First-principles data

SrMgAsH in P4/nmm by r²SCAN => hole effective mass m<sub>h</sub>* in the (001) plane 2.0 m₀, hole effective mass along [001] 0.60 m₀
Ba3PrInS6 in R-3c by r2SCAN+rVV10 => hole effective mass m<sub>h</sub>* in the (001) plane 2.0 m₀, hole effective mass along [001] 3.4 m₀
Mg<sub>7</sub>(HPO<sub>4</sub>)<sub>4</sub>(PO<sub>4</sub>)<sub>2</sub> in P-1 by r²SCAN => hole eff. mass (19° from bc-plane normal) 3.4 m₀, hole mass 9° off the c-axis 11 m₀
ordered CsNa<sub>0.5</sub>Li<sub>0.5</sub>Se in Ibam by r2SCAN+rVV10 => hole effective mass along [001] 1.3 m₀, m<sub>h</sub>* along a 1.4 m₀, b-axis hole mass m<sub>h</sub>,b 4.0 m₀
Ag<sub>2</sub>SeO<sub>3</sub> in P2<sub>1</sub>/c by r²SCAN => hole effective mass at 3 degrees from the crystallographic a direction 2.2 m₀, b-axis hole mass m<sub>h</sub>,b 5.0 m₀, hole effective mass at 3 degrees from the direction perpendicular to the ab plane 8.7 m₀
BaBiVO5 in P-1 by r²SCAN => hole mass 11° off the c-axis 1.5 m₀, hole eff. mass (22° from bc-plane normal) 3.9 m₀, hole mass along an axis tilted 14° from [1−10] 4.7 m₀
huntite-type LuAl<sub>3</sub>(BO<sub>3</sub>)<sub>4</sub> by r²SCAN => hole effective mass m<sub>h</sub>* in the (001) plane 24 m₀
Cs<sub>4</sub>P<sub>3</sub> in Cmcm by r2SCAN+rVV10 => m<sub>h</sub>* along a 3.0 m₀, hole effective mass along [001] 3.1 m₀, b-axis hole mass m<sub>h</sub>,b 6.2 m₀
Mg<sub>2</sub>CdO<sub>2</sub>(SO<sub>4</sub>) in P-1 by r²SCAN => hole mass along an axis tilted 9° from [110] 4.7 m₀, hole mass along an axis tilted 22° from [01−1] 14 m₀, hole mass along an axis tilted 19° from [1−1−1] 47 m₀
Li<sub>6</sub>CrF<sub>12</sub> in R-3 by r²SCAN => hole effective mass m<sub>h</sub>* in the (001) plane 12 m₀, hole effective mass along [001] 8.0 m₀
RbBaMnO<sub>4</sub> in Pnma by r2SCAN+U => b-axis hole mass m<sub>h</sub>,b 3.2 m₀, m<sub>h</sub>* along a 5.8 m₀, hole effective mass along [001] 6.2 m₀
K<sub>4</sub>Pd(PO<sub>4</sub>)<sub>2</sub> in C2/m by r²SCAN => hole effective mass perpendicular to the ab plane 15 m₀, m<sub>h</sub>* along a 47 m₀
CoSI in C2/m by r2SCAN+rVV10 => b-axis hole mass m<sub>h</sub>,b 0.64 m₀, hole eff. mass (15° from bc-plane normal) 1.6 m₀, hole mass 15° off the c-axis 6.7 m₀
CaHI in P4/nmm by r2SCAN+rVV10 => hole effective mass m<sub>h</sub>* in the (001) plane 2.2 m₀, hole effective mass along [001] 0.32 m₀
C22H27Cl2NPb in C2 by r2SCAN+rVV10 => hole mass along an axis tilted 21° from [101] 6.3 m₀, b-axis hole mass m<sub>h</sub>,b 9.7 m₀, hole mass along an axis tilted 5° from [10−1] 9.8 m₀
KNbO3 in P4mm by r²SCAN => hole effective mass m<sub>h</sub>* in the (001) plane 1.1 m₀
TlPHS3 in C2/m by r²SCAN => hole effective mass at 20 degrees from the direction perpendicular to the ab plane 0.82 m₀, hole effective mass at 20 degrees from the crystallographic a direction 1.3 m₀, b-axis hole mass m<sub>h</sub>,b 1.4 m₀
NaTlNpBr<sub>6</sub> in P-31c by r2SCAN+rVV10 => hole effective mass m<sub>h</sub>* in the (001) plane 2.2 m₀, hole effective mass along [001] 1.8 m₀
CsKAsP<sub>2</sub> in Fmmm by r2SCAN+rVV10 => b-axis hole mass m<sub>h</sub>,b 0.56 m₀, m<sub>h</sub>* along a 1.3 m₀, hole effective mass along [001] 2.8 m₀
CaSnSe<sub>2</sub> in R-3m by r2SCAN+rVV10 => hole effective mass m<sub>h</sub>* in the (001) plane 0.33 m₀, hole effective mass along [001] 0.26 m₀
Tl3ScSb2S6 in C2/m by r2SCAN+rVV10 => hole effective mass at 2 degrees from the direction perpendicular to the ab plane 0.80 m₀, effective mass of holes in the plane normal to that direction 0.40 m₀
Ba<sub>2</sub>InIrO<sub>6</sub> in C2/m by r²SCAN => hole effective mass along [001] 4.2 m₀, b-axis hole mass m<sub>h</sub>,b 5.1 m₀, m<sub>h</sub>* along a 5.4 m₀
Tl<sub>3</sub>B<sub>3</sub>Se<sub>10</sub> in P-1 by r²SCAN => hole mass along an axis tilted 13° from [1−10] 1.2 m₀, hole mass along an axis tilted 28° from [110] 2.2 m₀, hole mass 8° off the c-axis 3.3 m₀
tetragonal Rb<sub>2</sub>TeBr<sub>6</sub> by r2SCAN+rVV10 => hole effective mass m<sub>h</sub>* in the (001) plane 1.3 m₀, hole effective mass along [001] 4.2 m₀
Cs2RbPaF8 in I-4m2 by r²SCAN => hole effective mass m<sub>h</sub>* in the (001) plane 29 m₀
Gd<sub>2</sub>Cl<sub>3</sub> in C2/m by r2SCAN+rVV10 => hole effective mass at 2 degrees from the crystallographic a direction 2.9 m₀, b-axis hole mass m<sub>h</sub>,b 3.0 m₀, hole effective mass at 2 degrees from the direction perpendicular to the ab plane 50 m₀
RaPb<sub>2</sub>(CO<sub>3</sub>)<sub>2</sub>F<sub>2</sub> in R-3m by r2SCAN+rVV10 => hole effective mass m<sub>h</sub>* in the (001) plane 0.90 m₀
K3Ce3ZrS8 in R-3m by r2SCAN+rVV10 => hole effective mass m<sub>h</sub>* in the (001) plane 44 m₀
Nd<sub>2</sub>GdAuO<sub>6</sub> in P-1 by r²SCAN => hole mass 21° off the (010) normal 1.6 m₀, hole effective mass at 14 degrees from the direction perpendicular to the ab plane 1.8 m₀, hole effective mass at 15 degrees from the crystallographic a direction 3.7 m₀
AuSbS<sub>2</sub> in C2/c by r2SCAN+rVV10 => hole mass along an axis tilted 15° from [10−1] 0.72 m₀, b-axis hole mass m<sub>h</sub>,b 0.90 m₀, hole mass along an axis tilted 24° from [101] 2.1 m₀
škáchaite (CaCo(CO<sub>3</sub>)<sub>2</sub>) by r2SCAN+U => hole effective mass m<sub>h</sub>* in the (001) plane 2.4 m₀, hole effective mass along [001] 9.1 m₀
Sr<sub>3</sub>GeO<sub>5</sub> in P4/ncc by r²SCAN => hole effective mass m<sub>h</sub>* in the (001) plane 2.0 m₀, hole effective mass along [001] 8.3 m₀